Calculated properties

rutile TiO2 in P42/mnm, Ir substituting for Ti, 1 in 8
functional: Hartree-Fock
remark: doubtful: the cell isn't fully relaxed
net μ_spin per cell: 1 μB
largest atomic spin magnetic moment: 0.742 μB

NiNbO4 in I41md, (110) surface, 9.3 Å film
functional: HISS
IP: 9.11 eV

Ca₂CdAsBi in Cmc2₁, no. 36, (110)-oriented surface, film 8.6 angstroms in thickness
functional: PBEsol
electron affinity: 2.77 eV

Au₂SnBi, (001)-oriented film, t_film ≈ 8 Å, surface ∥ parent {10-10}_hex, Sb replacing the outermost Bi
functional: PBEsol
work function Φ: 4.81 eV

Pt₂Au₃Ag₂ in C2/m, no. 12, (001)-oriented surface, film 17.0 angstroms in thickness
functional: HSE03
remark: doubtful: it includes the strain energy of another functional's geometry
specific surface energy: 0.95 J/m2

YScIr in Pnma, no. 62, (001)-oriented surface, film 8.6 angstroms in thickness
functional: HSEsol
remark: doubtful: it includes the strain energy of another functional's geometry
specific surface energy: 1.24 J/m2

YBiCl₆ in C2, no. 5, S_{Cl} defect (site 2 of 3), on 1 of 24 sublattice sites
functional: optB88-vdW
net μ_spin per cell: 1 μB
largest atomic spin magnetic moment: 0.508 μB

Zn₄RuO₆ in R3̄c, no. 167
functional: v2-sregTM
net spin moment: 0.18 μB/atom

La₂SnI₂ in P3̄m1, no. 164, 2D form, number of layers: 3
functional: rVV10
theoretical lowest direct bandgap: 0.296 eV

MgSbSe₂Br in C2/m, no. 12, (100)-oriented surface, film 13.0 angstroms in thickness
functional: HSE06
electron affinity: 4.22 eV

AgHg2GaSe2S2 in Fmm2
functional: HSE06
mixing enthalpy with respect to I4̄2m AgHg₂GaSe₄ and I4̄2m AgHg₂GaS₄: 6.067 meV atom⁻¹

La₂AsBi in R3̄m, no. 166, (101̄0)-oriented surface, film 7.7 angstroms in thickness
functional: PET-OMat-S (machine-learned potential)
specific surface energy: 0.93 J/m2

SiO2 in Cc, Ga substituting for Si (site 2 of 2), 1 in 16
functional: HISS
theoretical largest spacing between adjacent energy levels near the Fermi level: 7.202 eV
theoretical energy separation between the highest filled and lowest empty states: 0.628 eV
net μ_spin per cell: 1 μB
largest atomic spin magnetic moment: 0.432 μB
lab value: undoped SiO2 (phase not stated): band gap 9.0 eV (300 K)

Hf₂TiSiC₄ in P3m1, no. 156
functional: optB88-vdW
remark: doubtful: it includes the strain energy of another functional's geometry
enthalpy of formation: -0.29 eV per atom

AsOF in Pna2₁, no. 33
functional: r2SCAN+D3(BJ)
lattice parameter a: 5.961 angstrom
b: 7.775 angstrom
c lattice constant: 4.326 angstrom

La₂AgSi₃ in P6̄m2, no. 187, (112̄0)-oriented surface, film 6.3 angstroms in thickness
functional: LDA
density of states within about 0.2 eV of the Fermi energy: 0.711 states/eV per atom